Computed values

Sn2SeS3 (Cm)
functional: r²SCAN+rVV10
theoretical band gap of the monolayer: 1.44 eV
theoretical minimum direct band gap of the monolayer: 1.52 eV
theoretical Eg (monolayer, with SOC): 1.44 eV

PtTe₂ (platinum telluride) (R-3m)
functional: HSE
theoretical band gap of the monolayer: 1.04 eV

NbV2Se6 (C2/m)
functional: r²SCAN+rVV10
theoretical band gap of the monolayer: 0.00 eV

PdPt₃Se₈ (palladium platinum selenide) (R-3m)
functional: HSE
theoretical band gap of the monolayer: 1.34 eV

InSnSe3 (P-31m)
functional: HSE
theoretical band gap of the monolayer: 1.62 eV

Ag2HgMnCl6 (R3)
functional: r²SCAN+U+rVV10
theoretical band gap of the monolayer: 1.68 eV
theoretical Eg (monolayer, with SOC): 1.65 eV

ZnSb2O3Cl2 (Pnma)
functional: HSE
theoretical band gap of the monolayer: 4.73 eV

HfP₂O₆F₂ (P-3m1)
functional: r²SCAN+rVV10
theoretical band gap of the monolayer: 5.58 eV
theoretical Eg (monolayer, with SOC): 5.54 eV